When BaPt2Ge [Pmmn] is calculated with r2SCAN, the Ge 4p orbital occupancy per atom is 3.1 and the centre of gravity of the occupied Ge 4p states with respect to the Fermi energy is -3.93 eV.